DFT-HSE06 predicts that interstitial H near the interface of Al2O3 on As-terminated In0.5Ga0.5As(001) (0.3 Å into the amorphous Al2O3 from interface 2, the lower As-terminated (001) face of In0.5Ga0.5As against Al2O3, bonded to 1 O at charge +1, bonded to 2 Al at charge -1) (remark: one site in one model; one charge is only metastable; includes a wider rearrangement of the stack; the H stays a proton, with its electrons on the stack's own atoms; this method missed its lab check) has a +1/0 CTL relative to the In0.5Ga0.5As VBM of 0.83 eV, a distance below the In0.5Ga0.5As CBM of the Fermi level at which charge states +1 and 0 have equal formation energy of -0.32 eV, a trap energy ET − EV for the +1/0 transition, with respect to the a-Al2O3 valence band of 4.43 eV and a (+1/0) charge transition level below the CBM of amorphous Al2O3 of 1.01 eV.